Simulation summary

We ran RPBE ΔSCF on r²SCAN+rVV10 geometries on an F atom (bonded to C; one of 3 alike) of intact adsorbed CF3COOH on bare Ir(111) surface (coverage 0.98 per nm²) (remark: not checked against measurements) and found that its BE(F 1s) + Φ(adsorbate-free surface) − BE(F 1s, F bonded to C in CF3COOH gas) is -2.13 eV.
When the third transition state in the aqueous cleavage of the Si-Si bond of Si(OH)3-SiH3 (a cluster model of silicon) by water (1 further explicit water, in pure water, associative path; at this point: 2 H transfers) is calculated with ωB97M-V/SMD//B3LYP-D4, the intrinsic atomic orbital (IAO) charge on the Si center is 1.93 e and the net atomic charge of the leaving Si from IAO population analysis is 0.00 e.
We ran GGA-PBEsol on the P21/c monoclinic phase of Hf0.5Zr0.5O2 with B dopants at 6.25% of cation sites and charge-neutralizing O vacancies at 1.56% of sites (stress-free, one quasi-random Hf15Zr15B2O63 cell) (remark: not checked against measurements) and found that its shortest pseudocubic lattice parameter is 5.112 Å, its middle pseudocubic lattice parameter is 5.163 Å and its max(a_pc, b_pc, c_pc) is 5.305 Å.
When gaseous Ru(PMe3)⁺ (quartet, cation of: (trimethylphosphine)ruthenium) is calculated with ωB97M-V//ωB97X-D3(BJ) (remark: the doublet is spin-contaminated, so the true gap may differ much), the electronic energy of the doublet relative to the quartet is 0.45 eV.
We ran r²SCAN on a vacant O site next to an Al substitutional on Zr (Va(O)–Al(Zr)) in ordered Hf0.5Zr0.5O2 [Pc] (polar orthorhombic phase, Hf and Zr in alternate (001) planes, charge -1, on the O site with 2 Hf at 2.12 to 2.24 Å and 2 Zr at 2.15 to 2.26 Å) (remark: the vacancy's electrons may be shared out unevenly) and found that its atoms-in-molecules (AIM) charge of one oxygen atom 3.7 Å from the defect's center is -1.34 e and its atoms-in-molecules (AIM) charge of one hafnium atom 4.3 Å from the defect's center is 2.65 e.
We ran LAK on r²SCAN geometries on a Zn atom (neighbours O at 1.86, 1.91 and 1.93 Å; nearest metal Ga at 3.03 Å; 2.18 Å from the defect) at an O vacancy (charge +1; the missing O was bonded to 1 In, 2 Ga and 1 Zn; nearest metals Ga at 1.7 Å, Zn at 2.2 Å, In at 2.6 Å, Ga at 2.8 Å and Ga at 3.1 Å) in a-InGaZnO (In:Ga:Zn = 1:3:6) (remark: not checked against measurements; a learned potential made the glass; the isotropic part lacks core polarization; this form is never the stable one in HSE06) and found that its Fermi contact term a_iso for ⁶⁷Zn is 15.1 MHz, its smallest-magnitude principal component of the zinc-67 hyperfine interaction is 11.3 MHz, its intermediate-magnitude ⁶⁷Zn A-tensor principal component is 12.9 MHz and its principal ⁶⁷Zn hyperfine coupling constant of largest magnitude is 21.2 MHz.
When the formation of MoO(OH)2Br2 from MoO2Br2 and H2O via gas-phase addition is calculated with ωB97X-D3(BJ), the entropy of activation at 298 K with respect to the free reactants (singlet channel, 1 bar standard state) is -152.1 J/(mol K) and the ΔZPE‡ (singlet, relative to separated reactants) is -0.5 kJ mol⁻¹.
When the reaction RuCp2 → C10H9Ru* + H* (by C-H scission; RuCp2 = bis(cyclopentadienyl)ruthenium) at a full inhibitor layer of aniline (bound by aniline → C6H6N* + ½ H2; 5.4 per nm²) on pristine Cu(111) (1.48 nm² cell) is calculated with rev-vdW-DF2//r²SCAN+rVV10 (remark: not checked against measurements; a surface atom is drawn up, over an unknown barrier; from a constrained structure, not a true saddle), the E_TS relative to the separated reactants is 2.84 eV, the activation barrier relative to the adsorbed state is 3.24 eV and the transition-state energy difference between the inhibited and uninhibited surfaces (inhibited − uninhibited, each at its best site) is 2.38 eV.